crystal  space group  system  method  remark  result
LuYSi2O7  C2  neutral oxygen interstitial, 33-atom supercell, referenced to the pure elements  PBEsol  -  formation energy E_f 1.42 eV
HfZrCO  R3m  -  MACE-MPA-0 (machine-learned potential)  without LO-TO splitting  maximum zone-center phonon frequency (no LO-TO splitting) 499 cm⁻¹